Calculated properties

- a-Si3N4 with 4.3 NH2/nm² and 4.3 NH/nm², reaction [C2H3O2]* + Ru(acac)3 → acac* + [C2H3O2]Ru(acac)2 (Ru(acac)3 = tris(acetylacetonato)ruthenium) at a full inhibitor layer of acetic acid (bound by AcOH + NH2* → C2H3O2* + NH3; 4.3 per nm²), less one molecule per cell,, 1.16 nm² surface unit cell, gas-phase pressure of 10 Pa: transition-state theory on rev-vdW-DF2//r2SCAN+rVV10 (remark: not checked against measurements; its edge-sharing tetrahedra may be unusually reactive; one patch of a glass that a learned potential made; the slab has a lower form; with estimated vibrations) log10 of the rate constant of the reaction from the adsorbed state in s⁻¹ (250 °C) -22.6
- amorphous HfO2 with 6.7 OH/nm², reaction O-H* + Mo(C6H6)2 → O-Mo(C6H6)(C6H6·H)*, 1.19 nm² surface unit cell, gas-phase pressure of 10 Pa: transition-state theory on ωB97M-V//r2SCAN+rVV10 (remark: r2SCAN+rVV10 missed its lab check on sticking probabilities; a lower path may exist; one patch of a glass that a learned potential made; with estimated vibrations) log10 of the rate constant of the reaction from the adsorbed state in s⁻¹ (250 °C) -7.5
- amorphous SiO2 with 4.1 OH/nm², reaction O-[C3H9Si]* + Zr(NMe2)4 → O-Zr(NMe2)3* + [C3H9Si]NMe2 (Zr(NMe2)4 = tetrakis(dimethylamido)zirconium) at a full inhibitor layer of (dimethylamino)trimethylsilane (bound by SiMe3(NMe2) + H* → SiC3H9* + C2H7N; 2.8 per nm²), 1.45 nm² surface unit cell, gas-phase pressure of 10 Pa: transition-state theory on HSE06-D3(BJ)//r2SCAN+rVV10 (remark: not checked against measurements; one patch of a glass that a learned potential made; the slab has a lower form; with estimated vibrations) log10 of the rate constant of the reaction from the adsorbed state in s⁻¹ (250 °C) -14.6
- Si(100)-(2×1), with one H on each dimer atom, reaction Si-H* + MoO2Cl2 → Si-MoO2Cl* + HCl at a full inhibitor layer of butylphosphonic acid (bound by BuPO3H2 + H* → PC4H10O3* + H2; 5.1 per nm²), 1.18 nm² cell, gas at 10 Pa: transition-state theory on HSE06-D3(BJ)//r2SCAN+rVV10 (remark: not checked against measurements; from a constrained structure, not a true saddle; other bonds change too; with estimated vibrations) log10 of the rate constant of the reaction from the adsorbed state in s⁻¹ (400 °C) -19.7
- bare TiN(100) surface, reaction Mo(PhEt)2 → Mo(PhEt)* + PhEt* (Mo(PhEt)2 = bis(ethylbenzene)molybdenum) at a full inhibitor layer of ethanol (bound by EtOH → C2H5O* + ½ H2; 6.7 per nm²), less one molecule per cell,, 1.78 nm² surface unit cell, gas-phase pressure of 10 Pa: transition-state theory on optB88-vdW//r2SCAN+rVV10 (remark: not checked against measurements; from a constrained structure, not a true saddle; with estimated vibrations) log10 of the rate constant of the reaction from the adsorbed state in s⁻¹ (250 °C) -20.5
- monoclinic ZrO2(-111), hydroxylated (4.5 bridging OH per nm²), reaction [C2H3O2]* + Ru(tmm)(CO)3 → [C2H3O2]Ru(tmm)(CO)2* + CO (Ru(tmm)(CO)3 = tricarbonyl(trimethylenemethane)ruthenium) at a full inhibitor layer of acetic acid (bound by AcOH + OH* → C2H3O2* + H2O; 4.5 per nm²), less one molecule per cell,, 1.33 nm² surface unit cell, gas-phase pressure of 10 Pa: transition-state theory on rev-vdW-DF2//r2SCAN+rVV10 (remark: not checked against measurements; an unconfirmed saddle; with estimated vibrations) log10 of the rate constant of the reaction from the adsorbed state in s⁻¹ (250 °C) -6.2
- amorphous TiO2 with 4.1 OH/nm², reaction O-[C4H12NSi]* + Ru(EtCp)2 → O-Ru(EtCp)* + [C4H12NSi]EtCp* (Ru(EtCp)2 = bis(ethylcyclopentadienyl)ruthenium) at a full inhibitor layer of bis(dimethylamino)dimethylsilane (bound by SiMe2(NMe2)2 + H* → SiC4H12N* + C2H7N; 2.0 per nm²), less one molecule per cell,, 1.46 nm² surface unit cell, gas-phase pressure of 10 Pa: transition-state theory on optB88-vdW//r2SCAN+rVV10 (remark: not checked against measurements; an unconfirmed saddle; one patch of a glass that a learned potential made; with estimated vibrations) log10 of the rate constant of the reaction from the adsorbed state in s⁻¹ (250 °C) -20.9
- amorphous Al2O3 with 7.2 OH/nm², reaction O-[C3H9Si]* + MoO2Cl2 → O-MoOCl2(O[C3H9Si])* at a full inhibitor layer of chlorotrimethylsilane (bound by SiMe3Cl + H* → SiC3H9* + HCl; 2.7 per nm²), 1.11 nm² surface unit cell, gas-phase pressure of 10 Pa: transition-state theory on optB88-vdW//r2SCAN+rVV10 (remark: not checked against measurements; one patch of a glass that a learned potential made; the slab has a lower form; with estimated vibrations) log10 of the rate constant of the reaction from the adsorbed state in s⁻¹ (400 °C) 1.8
- bare tungsten(110), reaction [C2H3O2]* + HfCp(NMe2)3 → NMe2* + [C2H3O2]Hf(C5H5)(NMe2)2* (HfCp(NMe2)3 = (cyclopentadienyl)tris(dimethylamido)hafnium) at a full inhibitor layer of acetic acid (bound by AcOH → C2H3O2* + ½ H2; 7.4 per nm²), 1.48 nm² surface unit cell, gas-phase pressure of 10 Pa: transition-state theory on optB88-vdW//r2SCAN+rVV10 (remark: not checked against measurements; from a constrained structure, not a true saddle; with estimated vibrations) log10 of the rate constant of the reaction from the adsorbed state in s⁻¹ (250 °C) -70.0
- amorphous Ta2O5 with 4.7 OH/nm², reaction MoF6 → MoF5* + F* (with one of the surface's O pulled off it and onto the Mo in the product's settled form), 1.27 nm² surface unit cell, gas-phase pressure of 10 Pa: transition-state theory on HSE06-D3(BJ)//r2SCAN+rVV10 (remark: r2SCAN+rVV10 missed its lab check on sticking probabilities; includes a surface proton's move; one patch of a glass that a learned potential made; the slab has a lower form; with estimated vibrations) log10 of the rate constant of the reaction from the adsorbed state in s⁻¹ (250 °C) 6.7
- bare ruthenium(0001), reaction RuCpEt(CO)2 → Ru(C5H5)Et(CO)* + CO* (RuCpEt(CO)2 = dicarbonyl(cyclopentadienyl)(ethyl)ruthenium) at a full inhibitor layer of acetylacetone (enol) (bound by Hacac → C5H7O2* + ½ H2; 2.5 per nm²), 1.57 nm² surface unit cell, gas-phase pressure of 10 Pa: transition-state theory on rev-vdW-DF2//r2SCAN+rVV10 (remark: not checked against measurements; from a constrained structure, not a true saddle; the inhibitors move aside, over an unknown barrier; with estimated vibrations) log10 of the rate constant of the reaction from the adsorbed state in s⁻¹ (250 °C) -4.2
- bare copper(111), reaction [C6H13S]* + Hf(NMe2)4 → NMe2* + [C6H13S]Hf(NMe2)3 (Hf(NMe2)4 = tetrakis(dimethylamido)hafnium) at a full inhibitor layer of hexanethiol (bound by HexSH → C6H13S* + ½ H2; 6.1 per nm²), less one molecule per cell,, 1.48 nm² surface unit cell, gas-phase pressure of 10 Pa: transition-state theory on optB88-vdW//r2SCAN+rVV10 (remark: not checked against measurements; from a constrained structure, not a true saddle; with estimated vibrations) log10 of the rate constant of the reaction from the adsorbed state in s⁻¹ (250 °C) -47.1
- disordered RuO2 on Ru(0001) with an OH density of 3.8 nm⁻² (ruthenium native-oxide model), reaction Hf(NMe2)4 → C8H23HfN4* + H* (by C-H scission; Hf(NMe2)4 = tetrakis(dimethylamido)hafnium), 1.57 nm² surface unit cell, gas-phase pressure of 10 Pa: transition-state theory on optB88-vdW//r2SCAN+rVV10 (remark: r2SCAN+rVV10 missed its lab check on sticking probabilities; a structure isn't fully relaxed; includes a change of the surface's moments; includes a rearrangement of the surface; its electronic state is in doubt; one patch of a glass that a learned potential made; with estimated vibrations) log10 of the rate constant of the reaction from the adsorbed state in s⁻¹ (250 °C) 4.3
- bare Mo(110), reaction [CH2O]* + HfCl4 → Cl* + [CH2O]HfCl3* at a full inhibitor layer of trimethoxy(propyl)silane (bound by Si(nPr)(OMe)3 → SiC5H13O2* + CH2O* + ½ H2; 2.0 per nm²), 1.54 nm² cell, gas at 10 Pa: transition-state theory on rev-vdW-DF2//r2SCAN+rVV10 (remark: not checked against measurements; with estimated vibrations) log10 of the rate constant of the reaction from the adsorbed state in s⁻¹ (250 °C) 3.3